Computed values

When Al2SiGeTe6 [Cm] is calculated with r2SCAN+rVV10, the formation energy is -0.31 eV/atom. When the Y-Rh-In compound YRhIn2 [Cmcm] (+1.6% equibiaxial strain in (100), other strain components zero) is calculated with HSE06, the lowest optical phonon at the zone centre (negative if imaginary) is 78.58 cm⁻¹.